DFT results

[PBEsol on HSE06 geometries] diamond cubic Si, Fe-H pair (Fe_i–H_i), charge +2, spin 3/2, about Cs symmetry, nucleus: Si with 4 Si at 2.36 to 2.41 Å and 1 Fe at 2.77 Å, 2.77 Å from the atom with the most spin, mean of 2 alike (remark: the isotropic part lacks core polarization): ²⁹Si a_iso = -4.49 MHz, axial spin-dipolar term b of the ²⁹Si A-tensor (A∥ = a_iso + 2b) = -0.70 MHz
[PBEsol on HSE06 geometries] β-Si3N4 (P63/m), vacant N site (VN), charge -2, spin 1/2, on the N site with 3 Si at a mean 1.74 Å, about Cs symmetry, nucleus: Si with 4 N at 1.70 to 1.75 Å, 3.23 Å from the atom with the most spin (remark: the isotropic part lacks core polarization): ²⁹Si a_iso = -79.2 MHz, axial spin-dipolar term b of the ²⁹Si A-tensor (A∥ = a_iso + 2b) = -2.95 MHz
[DD-PBE0 on HSE06 geometries] 4H-SiC (P63mc), O on C's site, 4H polytype, charge +1, spin 1/2, on the hexagonal site of C, about Cs symmetry, nucleus: Si with 4 C at 1.87 to 1.89 Å, 2.89 Å from the atom with the most spin, mean of 2 alike (remark: the isotropic part lacks core polarization): ²⁹Si a_iso = -38.4 MHz, axial spin-dipolar term b of the ²⁹Si A-tensor (A∥ = a_iso + 2b) = -1.96 MHz
[DD-PBE0 on HSE06 geometries] alpha-quartz SiO2 (P3221), Tc replacing Si (TcSi), charge +2, spin 1/2, about C2 symmetry, nucleus: Si with 4 O at 1.58 to 1.74 Å, 3.28 Å from the atom with the most spin, mean of 2 alike (remark: the isotropic part lacks core polarization): ²⁹Si a_iso = -2.20 MHz, axial spin-dipolar term b of the ²⁹Si A-tensor (A∥ = a_iso + 2b) = -0.84 MHz